Simulation summary

When A15 Mo3Ga (Pm-3n) is calculated with DFT (PBE), the bulk modulus is 229 GPa.
We ran DFT (PBE) on orthorhombic Co4 Hf3 Si4 (Immm) and found that its bulk modulus is 186 GPa.
When cubic Mg1 Pd1 Rh1 Sb1 (F-43m) (NM calculation) is calculated with DFT (r2SCAN), the bulk modulus is 133 GPa.
When Pb4SnTe5 (R-3m) is calculated with r2SCAN+rVV10, the bulk modulus is 45 GPa.
When hexagonal C1 Mo4 P3 (P63/mmc) is calculated with DFT (r2SCAN), the bulk modulus is 237 GPa.
We ran DFT (r2SCAN) on tetragonal B1 C1 Ni1 Y1 (P4/nmm) and found that its bulk modulus is 169 GPa.
We ran DFT (r2SCAN) on rhombohedral Cu3 Eu2 Ir1 (R-3m) and found that its bulk modulus is 99 GPa.
We ran DFT (PBE) on PrNi3Ge2 (P6/mmm) and found that its bulk modulus is 124 GPa.